{"formula": "Sr-Ni-Pd-Cu compound Sr4NiPdCu2", "sg": "No. 51", "xc": "r2SCAN", "ρ [g/cm³]": 4.28, "formation energy ΔE_cp relative to the most competing phases [meV/atom]": 19, "cohesive energy of the solid [eV per atom]": 3.16, "DOS at E_F [per eV per atom]": 0.70}
{"formula": "Cd3Sb2Se6", "sg": "No. 217", "xc": "r2SCAN+rVV10", "ρ [g/cm³]": 5.00, "formation energy ΔE_cp relative to the most competing phases [meV/atom]": 32, "cohesive energy of the solid [eV per atom]": 2.84}
{"formula": "barium silver hydride (Ba2AgH4)", "sg": "No. 139", "xc": "r2SCAN", "ρ [g/cm³]": 5.03, "formation energy ΔE_cp relative to the most competing phases [meV/atom]": 130, "cohesive energy of the solid [eV per atom]": 2.74, "DOS at E_F [per eV per atom]": 0.20}
{"formula": "Na3Be2(N3)N2", "sg": "No. 4", "xc": "r2SCAN", "ρ [g/cm³]": 2.00, "cohesive energy of the solid [eV per atom]": 3.91}
{"formula": "strontium tin arsenide (SrSn2As2)", "sg": "No. 166", "xc": "r2SCAN+rVV10", "ρ [g/cm³]": 5.73, "formation energy ΔE_cp relative to the most competing phases [meV/atom]": -36, "cohesive energy of the solid [eV per atom]": 3.65, "DOS at E_F [per eV per atom]": 0.02}
{"formula": "RbSiHF6", "sg": "No. 1", "xc": "r2SCAN", "ρ [g/cm³]": 3.15, "formation energy ΔE_cp relative to the most competing phases [meV/atom]": 24}
{"formula": "K2SiAs2", "sg": "Ibam", "xc": "r2SCAN+rVV10", "ρ [g/cm³]": 2.94, "cohesive energy of the solid [eV per atom]": 3.14}
{"formula": "cesium thorium telluride (CsThTe4)", "sg": "No. 63", "xc": "r2SCAN+rVV10", "ρ [g/cm³]": 5.92, "formation energy ΔE_cp relative to the most competing phases [meV/atom]": 62, "cohesive energy of the solid [eV per atom]": 3.97, "DOS at E_F [per eV per atom]": 0.27}
{"formula": "RaAu", "sg": "Cmcm", "xc": "r2SCAN", "ρ [g/cm³]": 9.65, "cohesive energy of the solid [eV per atom]": 3.15, "DOS at E_F [per eV per atom]": 0.616}
{"formula": "KHgBi", "sg": "P4/nmm", "xc": "r2SCAN+rVV10", "ρ [g/cm³]": 7.43, "formation energy ΔE_cp relative to the most competing phases [meV/atom]": 41, "cohesive energy of the solid [eV per atom]": 1.72, "DOS at E_F [per eV per atom]": 0.28}
{"formula": "calcium gold zinc phosphide (CaAuZn2P2)", "sg": "No. 194", "xc": "r2SCAN+rVV10", "ρ [g/cm³]": 6.25, "cohesive energy of the solid [eV per atom]": 3.37, "DOS at E_F [per eV per atom]": 0.112}
{"formula": "ZnBe2S3", "sg": "Cmc21", "xc": "r2SCAN", "ρ [g/cm³]": 3.11, "formation energy ΔE_cp relative to the most competing phases [meV/atom]": 14, "cohesive energy of the solid [eV per atom]": 4.12}
{"formula": "Sc-Pd-Pt compound Sc2PdPt", "sg": "No. 38", "xc": "r2SCAN", "ρ [g/cm³]": 8.75, "formation energy ΔE_cp relative to the most competing phases [meV/atom]": 44, "cohesive energy of the solid [eV per atom]": 5.55, "DOS at E_F [per eV per atom]": 0.66}
{"formula": "YSbO3", "sg": "No. 14", "xc": "r2SCAN+rVV10", "ρ [g/cm³]": 5.31, "formation energy ΔE_cp relative to the most competing phases [meV/atom]": 79, "cohesive energy of the solid [eV per atom]": 5.83}
{"formula": "half-Heusler LuAuSn", "xc": "r2SCAN", "ρ [g/cm³]": 11.28, "formation energy ΔE_cp relative to the most competing phases [meV/atom]": -163, "cohesive energy of the solid [eV per atom]": 4.52, "DOS at E_F [per eV per atom]": 0.03}
{"formula": "SiO2", "sg": "No. 122", "xc": "r2SCAN+rVV10", "ρ [g/cm³]": 2.31, "formation energy ΔE_cp relative to the most competing phases [meV/atom]": 20, "cohesive energy of the solid [eV per atom]": 6.54, "experiment": "SiO2 (hexagonal): density = 2650 kg/m³ (298 K); SiO2 (α): cohesive energy = 1851 kJ/mol (0 K, from formation enthalpies)"}
{"formula": "M'-LuTaO4", "sg": "P2/c", "xc": "r2SCAN", "ρ [g/cm³]": 9.77, "formation energy ΔE_cp relative to the most competing phases [meV/atom]": -64, "cohesive energy of the solid [eV per atom]": 7.47, "experiment": "LuTaO4 (phase not stated): density = 9.75 g/cm³"}
{"formula": "β-Tl2TeO3", "xc": "r2SCAN+rVV10", "ρ [g/cm³]": 8.05, "formation energy ΔE_cp relative to the most competing phases [meV/atom]": 7, "cohesive energy of the solid [eV per atom]": 3.64}
{"formula": "Ti-In compound Ti2In5", "sg": "No. 127", "xc": "r2SCAN+rVV10", "ρ [g/cm³]": 7.46, "formation energy ΔE_cp relative to the most competing phases [meV/atom]": -96, "cohesive energy of the solid [eV per atom]": 3.56, "DOS at E_F [per eV per atom]": 0.38}
{"formula": "Tl2HgGeS4", "sg": "No. 121", "xc": "r2SCAN", "ρ [g/cm³]": 6.62, "formation energy ΔE_cp relative to the most competing phases [meV/atom]": 18, "cohesive energy of the solid [eV per atom]": 2.96}
{"formula": "Li-Mg-Au compound Li2MgAu3", "sg": "No. 123", "xc": "r2SCAN", "ρ [g/cm³]": 11.09, "formation energy ΔE_cp relative to the most competing phases [meV/atom]": 4, "cohesive energy of the solid [eV per atom]": 3.08, "DOS at E_F [per eV per atom]": 0.26}
{"formula": "lithium tin oxide (Li8SnO6)", "sg": "No. 148", "xc": "r2SCAN", "ρ [g/cm³]": 3.45, "formation energy ΔE_cp relative to the most competing phases [meV/atom]": -18, "cohesive energy of the solid [eV per atom]": 4.23}
{"formula": "rubidium scandium oxide (RbScO2)", "sg": "No. 194", "xc": "r2SCAN", "ρ [g/cm³]": 4.61, "formation energy ΔE_cp relative to the most competing phases [meV/atom]": -27, "cohesive energy of the solid [eV per atom]": 5.55}
{"formula": "BaMg4Sb2Te2", "sg": "No. 166", "xc": "rev-vdW-DF2", "ρ [g/cm³]": 4.56}